Simulation summary

O interstitial near the amorphous SiO2/amorphous InGaZnO4 interface, site 4.7 Å into a-InGaZnO4 as measured from interface 1, bonding partners 1 In + 1 O + 1 Zn and 1 Ga + 1 In + 1 Zn in charge states +2 and -2, respectively by TASK (remark: one site in one model; the glass itself may hold the carrier; not converged with the cell's size; the same calculation in HSE06 missed its lab check) => transition level above valence band of amorphous InGaZnO4 (0/-2) 0.95 eV